GaIn2Hf3 (I4mm); r2SCAN; density 11.03 g/cm³; energy above competing phases 56 meV/atom; cohesive energy 4.77 eV/atom; states at Fermi level 0.51 per eV per atom
alpha-Bi2O3; r2SCAN; density 9.27 g/cm³; energy above competing phases -44 meV/atom; cohesive energy 3.87 eV/atom [measured: density 9.371 g/cm³ (α (bismite), X-ray), cohesive energy 1735.6 kJ/mol (298.15 K, enthalpy of atomisation at 298 K)]
GaSi3 (R-3m); r2SCAN; density 3.04 g/cm³; energy above competing phases 127 meV/atom; cohesive energy 4.08 eV/atom; states at Fermi level 0.23 per eV per atom
PtZr3B3 (R-3m); r2SCAN; density 8.42 g/cm³; energy above competing phases 296 meV/atom; cohesive energy 6.64 eV/atom; states at Fermi level 0.56 per eV per atom
FeTlO2 (P4_2/mnm); r2SCAN+U; density 5.61 g/cm³; energy above competing phases 96 meV/atom
MgBe2WN4 (I-42m); r2SCAN+rVV10; density 5.77 g/cm³; energy above competing phases 144 meV/atom; cohesive energy 5.60 eV/atom
BaLa2MnO6 (Cmcm); r2SCAN+U; density 6.13 g/cm³
In2PdGeTe5 (P-3m1); r2SCAN+rVV10; density 6.49 g/cm³; energy above competing phases 55 meV/atom; cohesive energy 3.23 eV/atom; states at Fermi level 0.21 per eV per atom
Cd2CaBr6 (P-31m); r2SCAN; density 4.53 g/cm³; energy above competing phases 35 meV/atom; cohesive energy 2.80 eV/atom
MgW2CoP4 (P-6m2); r2SCAN+rVV10; density 8.22 g/cm³; energy above competing phases 17 meV/atom; cohesive energy 5.26 eV/atom; states at Fermi level 0.14 per eV per atom
Al2NbO5 (P21/c); r2SCAN+rVV10; density 4.90 g/cm³; energy above competing phases 37 meV/atom; cohesive energy 6.70 eV/atom
WNbO4 (P2_1); r2SCAN; density 8.24 g/cm³; energy above competing phases 53 meV/atom; cohesive energy 6.72 eV/atom
BiGaZr5 (C2/m); r2SCAN; density 7.79 g/cm³; energy above competing phases 99 meV/atom; cohesive energy 5.15 eV/atom; states at Fermi level 0.95 per eV per atom
BeZnS2 (Pmn2_1); r2SCAN+rVV10; density 3.44 g/cm³; cohesive energy 4.01 eV/atom
LaTiAg6 (Pm); r2SCAN; density 8.72 g/cm³; energy above competing phases 39 meV/atom; cohesive energy 3.35 eV/atom; states at Fermi level 0.50 per eV per atom
Cr2NiIr3 (P-62m); r2SCAN; density 15.45 g/cm³; energy above competing phases 58 meV/atom; cohesive energy 5.65 eV/atom; states at Fermi level 0.88 per eV per atom
Bi5Ga3 (P2/m); r2SCAN+rVV10; density 8.97 g/cm³; energy above competing phases 15 meV/atom; cohesive energy 2.71 eV/atom; states at Fermi level 0.24 per eV per atom
Tl5PbSi3 (C2/c); r2SCAN; density 8.95 g/cm³; energy above competing phases 39 meV/atom; cohesive energy 2.99 eV/atom; states at Fermi level 0.32 per eV per atom
ordered GeSe0.75S0.25 (P-1); r2SCAN+rVV10; density 5.04 g/cm³; energy above competing phases 31 meV/atom; cohesive energy 3.65 eV/atom
Ti2FeO6 (P4_2/mnm); r2SCAN+U; density 4.40 g/cm³; energy above competing phases 92 meV/atom
NbLi3O3 (Pmn2_1); r2SCAN; density 3.97 g/cm³; cohesive energy 5.09 eV/atom
HgBeGe2As4 (I-42m); r2SCAN; density 6.08 g/cm³; energy above competing phases 67 meV/atom; cohesive energy 3.02 eV/atom; states at Fermi level 0.03 per eV per atom
BiIn5Se (P2_1/m); r2SCAN+rVV10; density 7.20 g/cm³; energy above competing phases 48 meV/atom; cohesive energy 2.79 eV/atom; states at Fermi level 0.34 per eV per atom
YPtCrO5 (P212121); r2SCAN+U; density 7.91 g/cm³; energy above competing phases 107 meV/atom
Ta3N4 (C2/c); r2SCAN; density 13.79 g/cm³; energy above competing phases -4 meV/atom; cohesive energy 7.46 eV/atom; states at Fermi level 0.17 per eV per atom
MgNiMnO4 (Cmmm); r2SCAN+U; density 4.67 g/cm³; energy above competing phases 16 meV/atom
Cs2EuO2 (P-1); r2SCAN; density 3.26 g/cm³; energy above competing phases 48 meV/atom; cohesive energy 3.78 eV/atom; states at Fermi level 0.73 per eV per atom
Bi2IrVTe6 (I4/mmm); r2SCAN+rVV10; density 8.67 g/cm³; energy above competing phases 346 meV/atom; cohesive energy 3.29 eV/atom; states at Fermi level 0.56 per eV per atom
Cu2BaTe2 (I4/mmm); r2SCAN+rVV10; density 6.78 g/cm³; cohesive energy 3.90 eV/atom
Fe3ErN4 (Cm); r2SCAN; density 6.88 g/cm³; energy above competing phases 84 meV/atom; states at Fermi level 0.18 per eV per atom
V4ZrAs2 (P4_2/mnm); PBEsol; density 7.05 g/cm³; energy above competing phases 168 meV/atom; states at Fermi level 0.73 per eV per atom
SnZrS4 (Pmn2_1); r2SCAN+rVV10; density 3.94 g/cm³; energy above competing phases 62 meV/atom; cohesive energy 4.72 eV/atom